According to transition-state theory on ωB97M-V//r2SCAN+rVV10, the reaction OH* + OctPO3H2 → C8H18O3P* + H2O (OctPO3H2 = octylphosphonic acid) on amorphous SiO2 with 4.1 OH per nm² (2.90 nm² cell, gas at 10 Pa) (remark: r2SCAN+rVV10 missed its lab check on sticking probabilities; one patch of a glass that a learned potential made; the slab has a lower form; with estimated vibrations) has a log10 of the net turnover frequency in s⁻¹ at 150 °C, neglecting competing reactions of 0.4, a log10 of the net turnover frequency in s⁻¹ at 250 °C, neglecting competing reactions of 1.8, a log10 of the net turnover frequency in s⁻¹ at 350 °C, neglecting competing reactions of 0.7 and a log10 of the net turnover frequency in s⁻¹ at 450 °C, neglecting competing reactions of -0.1.